TiSnSe4 (space group C2/m) was studied in r²SCAN+rVV10, where its real dielectric function ε$_{1}$(633 nm) equals 4.4 and its dielectric loss factor ε″ at 633 nm wavelength equals 9.5.

intermetallic MgAg$_{3}$Ga$_{7}$ (space group P3m1) was studied in r²SCAN, where its electric field gradient V$_{zz}$ at Mg equals -0.84 ×10²¹ V/m², its asymmetry parameter η of the Mg EFG tensor equals 0.00, its magnitude of C$_{Q}$(Mg) equals 4.06 MHz, its highest NQR transition frequency for Mg equals 1.22 MHz, its electric field gradient V$_{zz}$ at Ag equals -2.77 ×10²¹ V/m² and its asymmetry parameter η of the Ag EFG tensor equals 0.68.